r2SCAN + T-matrix and Boltzmann transport gives Y on the Si site (Y(Si)) in 3C-SiC (F-43m, cubic) (defect charge +1, spin moment 2 μB, concentration 1·10²⁰ cm⁻³, neglecting scattering by free electrons and holes) (remark: this method missed its lab check on dopants that give free carriers; leaves out scattering by the defect's spin or reorientation; may not be converged in the phonon mesh) a LTC at room temperature with the defect modelled solely by its mass difference ΔM of 240 W/(m K).
RPBE ΔSCF on r2SCAN+rVV10 geometries gives a surface Ta atom (bonded to 5 N, and to Zn and C of the adsorbate; 0.6 Å below the adsorbate-free surface's top heavy atom; one of 2 alike) beside intact adsorbed ZnEt2 on clean (100) facet of the cubic polymorph of TaN (distorted structure) (adsorbed at a surface density of 0.65 × 10¹⁴ per cm²) (remark: its lab check passed, but had no case like this; the thin slab distorts; the surface is metastable, as it has a lower form; the slab is probably too thin, so it may be 0.4 eV off; its calibration, in a metal, may not carry over) a Ta 4f7/2 core-level binding energy (CLBE, Fermi-level reference, aligned to one measured peak) of 23.73 eV.
DFT-HSE06 gives N on O's site next to Zn on In's site in bixbyite In2O3 (Ia-3) (charge +3, spin 1/2, on the In site with 6 O at a mean 2.19 Å, about C1 symmetry, nucleus: In with 5 O at 2.07 to 2.17 Å, 3.69 Å from the atom with the most spin) (remark: the isotropic part lacks core polarization) an A_iso(¹¹⁵In) of -6.39 MHz and a b(¹¹⁵In) (A∥ = a + 2b) of 0.42 MHz.
HSE06 on r2SCAN geometries gives an O atom (bonded to 3 Ga and 1 Zn; to 3 Ga without the defect; 3.27 Å from the defect) at interstitial H (charge +1; as a hydroxyl; nearest metals Zn at 2.5 Å, Ga at 2.5 Å, Zn at 2.5 Å, Zn at 2.6 Å and Ga at 2.8 Å) in amorphous Ga-Zn oxide (Ga:Zn = 1:1) (remark: such values missed their lab check; a learned potential made the glass; includes a lasting rearrangement of the glass; the sign means little, as η is near 1) a ¹⁷O C_Q of -3.44 MHz.
spin-polarized r2SCAN+rVV10 on geometries relaxed without spin gives a shorted MFM stack of CoAl(110)/o-HfO2(001) (Pca21)/CoAl(110) (single-domain film of 8 cation layers, sharp interfaces, CoAl (CsCl structure) strained to the film lattice, P relative to cubic fluorite) (remark: the same calculation in r2SCAN+rVV10 missed its lab check; the electrode is strained by up to 7.3%; includes any change in the interface's bonding) an electron barrier change ΔΦn upon polarization switching (away from the electrode minus toward it) of -1.35 eV.
r2SCAN-D4//ωB97X-D3(BJ) gives the gas-phase dissociative electron attachment e⁻ + PMe2(NiPr2) → PMe2 + NiPr2⁻ (remark: not checked against measurements) a thermochemical onset at 0 K of 1.90 eV.
DFT-PBEsol predicts that the band of the Al-O stretch of O bonded to two Al and Hf (mixed with the bend of CH bonded to two C; one mode per cell) at the reacting site after the step O-H* + Hf(MeCp)2Me(OMe) → O-Hf(MeCp)2(OMe)* + CH4 on hydroxyl-terminated α-Al2O3(0001) (15.3 μ-OH/nm²) (cell area 1.4 nm²) (remark: such values missed their lab check in r2SCAN+rVV10; the product may have lower forms) has a harmonic frequency of 724 1/cm.
r2SCAN+rVV10 predicts that the oxygen vacancy near the interface between a HfO2/SiO2 stack and Si0.5Ge0.5(001) strained to the silicon lattice (0.3 Å into the Si0.5Ge0.5 from interface 1, the upper (001) face of Si0.5Ge0.5 against SiO2, total charge 0, reaction: Si-Si + HF → Si-F + H-Si) (remark: one path at one site in one model; an end point may not be fully relaxed; more than one step, with one saddle converged; the path dips below its start; not checked against measurements) has an energy barrier from the initial state to the transition state of 0.96 eV.
binary-encounter-Bethe (BEB) theory on Hartree-Fock orbitals with an ωB97M-V threshold gives gaseous CoCp(C4H6) (name: (butadiene)(cyclopentadienyl)cobalt) (remark: not checked against measurements; its ionization threshold is unsure) a total EI cross section (8 eV) of 0.287 Å², a total EI cross section (10 eV) of 1.21 Å², a total EI cross section (12 eV) of 2.61 Å², a total EI cross section (15 eV) of 4.78 Å², a total EI cross section (20 eV) of 9.01 Å² and a total EI cross section (30 eV) of 15.7 Å².
HSE06 on r2SCAN geometries gives an O atom (bonded to 3 Ga at 1.84 to 2.11 Å) in a-In-Ga-O (cation ratio In:Ga = 1:2) (sample 7, generated by quenching, no defect introduced) (remark: such values missed their lab check; a learned potential made the glass) a ¹⁷O C_Q of 4.66 MHz.
DFT-r2SCAN predicts that a pair made of As on the B site and C on the As site (As(B)–C(As)) in c-BAs (charge -1, C3v symmetry, local vibrational mode: the 3rd highest of 4, in a phonon gap) (remark: its lab check passed, but had no case like this; the cell may be too small; may depend on the cell's size and k-points) has a ¹²C→¹³C isotope shift of the harmonic frequency for the defect's C atom of -11.6 1/cm.
DFT-HSE06 predicts that Ir on the Ti site (Ir(Ti)) in cubic SrTiO3 (remark: a charge may not be stable) has a ZPL energy for hole capture by the 0 charge state of 1.69 eV, a lattice relaxation energy for hole capture by the 0 charge state of 0.85 eV, a mean energy of the phonons coupled to hole capture by a centre of charge 0 of 79 meV, a HR factor S, lower limit (h⁺ capture, charge state 0) of 10.8, a classical activation energy for non-radiative capture of a hole by the defect with charge 0 of 0.21 eV and an Eem (radiative h⁺ capture, initial charge 0) of 0.84 eV.